Compound, Symmetry, Case, Method, Remark, Result
low-density a-InGaZnO4 (ρ = 5.53 g/cm³), -, "O atom (bonded to 1 In, 1 Ga and 2 Zn; 3.81 Å from the defect) at interstitial H (charge -1; as a hydroxyl; nearest metals Zn at 2.4 Å, Zn at 2.5 Å, Zn at 2.7 Å, In at 3.2 Å and Ga at 3.3 Å)", r2SCAN meta-GGA, "not checked against measurements; a learned potential made the glass; it may ionize in a larger cell; metals trap two of the electrons, and in HSE06 such forms are almost never as stable as charge +1; includes a lasting rearrangement of the glass; without the cell's charged background, about 0.2 eV higher per unit of positive charge; with the core hole its sign may differ", "initial-state O 1s core-level binding energy shift relative to the O average in the defect-free film -0.21 eV; O 1s BE shift (initial state only, same atom, defective minus pristine) -0.22 eV"
ScNiSi3, Cmmm, "r2SCAN structure, axes c < a < b", HSE06 hybrid DFT, -, ⟨v_F⟩ 8.27 ×10⁵ m/s
dangling bond on a twofold-coordinated N atom (two Si neighbors) close to the SiO2/Si3N4 interface, -, 6.0 Å into the a-Si3N4 from interface 2, HSE06 hybrid DFT, one site in one model, "net magnetic moment (spin only) in charge state +1 0.00 μB; distance from the N atom to its nearest bonded neighbour, N, charge state +1 1.532 Å; Q(N) from IAO analysis, charge state +1 -0.73 e"
single Cu adatom at a close-packed step of Ag(100), -, -, r2SCAN+rVV10, -, E(step foot) − E(terrace) -0.312 eV
"a-Si:H (10% H, H12Si108 cell)", -, "one N2 molecule, static geometry at the minimum-energy site of one simulation cell, centre 2.35 Å from the closest atom of the guest-free glass, closest contact N···H = 2.35 Å", r2SCAN+rVV10, "a learned potential made the glass; for the intact gas, which may also react with the glass", atoms-in-molecules (AIM) net molecular charge -0.08 e; bond distance within the molecule 1.115 Å; Δr_max of the host atoms 0.16 Å; glass-network distortion energy ΔE_dist 0.07 eV
"freestanding (110)-oriented HfO2 thin film 8 cation layers thick, cut from the ferroelectric orthorhombic Pca2_1 phase", -, "c-axis polarization, 4 H2O added to each side of the slab, in-plane cell area 36 Å²", r2SCAN+rVV10, this method missed its lab check, "surface formation energy (mean of both faces, relative to the crystal and free H2O at 0 K) -0.68 J/m²; energy of adsorption on the initially bare film, per H2O (negative when energetically favoured) -1.569 eV"
gas-phase release of a singly charged chlorine cation from PO2Cl⁺ to form PO2, -, -, ωB97M-V//ωB97X-D3(BJ), not checked against measurements, dissociation energy (T = 0 K) 4.43 eV
Ge–H bond cleavage in GeF3-H by HF in aqueous solution, -, "associative pathway, 3 additional explicit waters, etchant concentration 1 mol/L", DLPNO-CCSD(T)/CBS//B3LYP-D4 plus ωB97M-V/SMD solvation, this method missed its lab check, "G(reactant complex) − G(separated reactants) at 25 °C 33.2 kJ mol⁻¹; ΔG for forming the first intermediate, an adduct, from the separate reactants at 25 °C 23.5 kJ mol⁻¹; G_rel of the second TS (H transfer and Ge–F bond formation, 25 °C, zero at the isolated reactants) 65.5 kJ mol⁻¹; ΔG of the second intermediate vs. separated reactants (adduct, 25 °C) 34.4 kJ mol⁻¹; Gibbs energy of the third transition state relative to the separated reactants (Ge-H breaks and H transfer, 25 °C) 109.1 kJ/mol; product-complex free energy at 25 °C, referenced to the free reactants -8.1 kJ mol⁻¹"